Simulation summary

[DFT-r2SCAN] Mg2GeSeBrCl3 [P-3m1]: energy of formation = -1.57 eV per atom
[DFT-r2SCAN] Sr4GeO6 [R-3c]: energy of formation = -2.74 eV per atom
[DFT-r2SCAN] hexagonal ZnTe [P63mc]: energy of formation = -0.56 eV per atom [observed: ZnTe (zincblende, F-43m): formation enthalpy = -120.5 kJ/mol (298 K)]
[r2SCAN+rVV10] Al4Ge3SiTe4 [R-3m]: energy of formation = -0.32 eV per atom
[r2SCAN+U+rVV10] WSiO5 [P4/n]: energy of formation = -2.56 eV per atom
[r2SCAN+rVV10] Ta3SbSe3 [P63/m]: energy of formation = -0.60 eV per atom
[DFT-r2SCAN] tetragonal Fe3B [I-4]: energy of formation = -0.14 eV per atom
[DFT-r2SCAN] BiZnO2Cl [P4mm]: energy of formation = -1.47 eV per atom
[DFT-r2SCAN] CdMnSiO5 [C2/c]: energy of formation = -2.21 eV per atom
[DFT-r2SCAN] Cs4Li4Cu2Ga2Se5S3 [C2]: energy of formation = -1.20 eV per atom
[r2SCAN+rVV10] Bi2Mg10Te7 [Imm2]: energy of formation = -0.80 eV per atom
[r2SCAN+rVV10] Ta8InTe [P4/mmm]: energy of formation = -0.05 eV per atom
[DFT-r2SCAN] Pd12Cu3Sb4 [P63/m]: energy of formation = -0.31 eV per atom
[r2SCANh] Zn8Al8BiAs7S8 [R3m]: energy of formation = -0.78 eV per atom
[r2SCAN+rVV10] K3SbO [P3m1]: energy of formation = -1.03 eV per atom
[r2SCAN+rVV10] beta-NaFeO2-type ZnGeN2: energy of formation = -0.40 eV per atom
[DFT-r2SCAN] Mg6Pd5HfBr36 [P321]: energy of formation = -0.98 eV per atom
[r2SCAN+rVV10] YCdPSe [P3m1]: energy of formation = -1.28 eV per atom
[DFT-r2SCAN] W14Os3Ir15 [Pm]: energy of formation = -0.28 eV per atom
[DFT-r2SCAN] Hf12C8As3 [P63/mcm]: energy of formation = -1.07 eV per atom
[DFT-r2SCAN] CuMgZnAlSe4 [I-4]: energy of formation = -0.95 eV per atom
[DFT-r2SCAN] RbB4CN3 [P-62m]: energy of formation = -1.01 eV per atom
[DFT-r2SCAN] RbZr4TaO2N4 [P-6m2]: energy of formation = -2.02 eV per atom
[r2SCAN+U] CsCu3Co4Ge2O12 [C2/m]: energy of formation = -1.40 eV per atom
[DFT-r2SCAN] AlB2-type TiB2 [P6/mmm]: energy of formation = -1.12 eV per atom [observed: formation enthalpy = -323.8 kJ/mol (298 K)]
[r2SCAN+rVV10] Na3Cu26 [P21/m]: energy of formation = 0.03 eV per atom
[r2SCAN+rVV10] NaHf4Cu2Si4P2Se2Cl [I4/mmm]: energy of formation = -1.02 eV per atom
[DFT-r2SCAN] CsSc6Te8 [Pmma]: energy of formation = -1.39 eV per atom
[DFT-r2SCAN] Sc2W5B7 [Cmcm]: energy of formation = -0.59 eV per atom
[r2SCAN+rVV10] KSbF5 [P1]: energy of formation = -2.76 eV per atom
[DFT-r2SCAN] Ta2Mo2C3 [C2/m]: energy of formation = -0.41 eV per atom
[DFT-r2SCAN] Zr3Pt3In2Sb [Imm2]: energy of formation = -1.03 eV per atom